{"formula": "ordered Al1.75Ga0.25NP", "sg": "Pm", "case": "at 4 GPa", "xc": "DFT-PBEsol", "d_max from P to its first coordination shell [Å]": 2.424, "(V − V_0)/V_0 [%]": -3.168}
{"formula": "Co3Ag2Cu", "sg": "P3m1", "xc": "PET-OMat-S (machine-learned potential)", "V/N [Å3/atom]": 13}